{"compound": "antimony sulfobromide", "space_group": "Pnma", "method": "HSE06 hybrid DFT", "computed energy gap [eV]": 2.48, "measured": "band gap 2.2 eV (single crystal, photoconductivity spectrum)"}
{"compound": "beta-HfB₂O₅", "method": "HSE06+D3", "computed energy gap [eV]": 6.32}